Calculated properties

DFT (r2SCAN) run on underdense amorphous InGaZnO4 of density 5.53 g/cm³, O atom (bonded to 1 In and 2 Ga; to 1 In and 3 Ga without the defect; 2.89 Å from the defect) at interstitial H (charge +1; as a hydroxyl; nearest metals Zn at 2.5 Å, Ga at 2.7 Å, In at 2.8 Å, Zn at 2.9 Å and Zn at 3.0 Å) (remark: not checked against measurements; a learned potential made the glass; without the cell's charged background, about 0.2 eV higher per unit of positive charge; with the core hole its sign may differ) finished: O 1s BE shift (initial state only) vs. mean O BE of the defect-free film = 0.55 eV, change in the atom's initial-state O 1s binding energy on introducing the defect = 0.15 eV